With hybrid DFT (HSE06), we obtain for Ga2AlB2N5 [R3m, No. 160] an E_f of -0.65 eV per atom.
With DFT (r2SCAN), we obtain for InGa3Al2N6 (indium gallium aluminum nitride) [Cm, No. 8] an E_f of -0.83 eV per atom.
Calculations on Na6S2Se [I4/mmm, No. 139] with DFT-LDA yield an E_f of -1.22 eV per atom.
Calculations on Au2ZnSiTe4 [I-42m, No. 121] with hybrid DFT (HSE06) yield an E_f of -0.19 eV per atom.
Calculations on MgZn2SSe2 [P3m1] with DFT (PBEsol) yield an E_f of -0.73 eV per atom.
Calculations on AgGa2SbSe2 [I-4m2, No. 119] with DFT (PBEsol) yield an E_f of -0.26 eV per atom.
Calculations on HfSnSSe3 [Cm, No. 8] with r2SCAN+D3(BJ) yield an E_f of -1.07 eV per atom.
Calculations on HfV2S2Se3Te [Cm] with rVV10 yield an E_f of -0.81 eV per atom.
With OFR2, we obtain for Zr6PtBiSb (zirconium platinum bismuth antimonide) [P-6, No. 174] an E_f of -0.68 eV per atom.
With DFT (r2SCAN), we obtain for Be2Zn2TeSe3 [C2, No. 5] an E_f of -0.77 eV per atom.
Calculations on MgCN2 [R-3m, No. 166] with vdW-DF2 yield an E_f of -0.92 eV per atom. In experiments on it, the formation enthalpy is -60.3 kcal/mol (298 K).
With DFT (r2SCAN), we obtain for CuInGe2O6 [R3] an E_f of -1.43 eV per atom.
With DFT (r2SCAN), we obtain for Ta2W3C5 (tantalum tungsten carbide) [Amm2, No. 38] an E_f of -0.24 eV per atom.
With DFT (PBEsol), we obtain for the Ni-In-Sn compound Ni4In5Sn3 [P-43m, No. 215] an E_f of -0.20 eV per atom.
Calculations on AlIn3PAsSb2 [Cm, No. 8] with hybrid DFT (HSE06) yield an E_f of -0.26 eV per atom.
Calculations on Ga6P2AsSb3 [P3m1, No. 156] with r2SCAN+SOC yield an E_f of -0.30 eV per atom.
Calculations on Ba3SrSi2S8 [C2, No. 5] with rev-vdW-DF2 yield an E_f of -1.75 eV per atom.
With PET-MAD-S 1.6+D3(BJ) (machine-learned potential), we obtain for CsRbKP [F-43m] an E_f of -0.33 eV per atom.
With r2SCAN+D4, we obtain for AgSiAs [R3m] an E_f of 0.07 eV per atom.
With DFT (r2SCAN), we obtain for MgSn2HgSe4 [P2/m] an E_f of -0.56 eV per atom.
Calculations on the Nb-Mo-Pt-Al compound Nb3Mo3PtAl [R3, No. 146] with MACE-MPA-0 (machine-learned potential) yield an E_f of -0.28 eV per atom.
With MACE-MPA-0 (machine-learned potential), we obtain for the Ca-Au-Ag compound CaAuAg [Imma, No. 74] an E_f of -0.47 eV per atom.
With RPA@r2SCAN, we obtain for ordered Ta0.5Nb0.5W [Fm-3m, No. 225] an E_f of -0.07 eV per atom.
With TM, we obtain for HfZr2NbN4 [I4/mmm] (remark: doubtful: it includes the strain energy of another functional's geometry) an E_f of -1.69 eV per atom.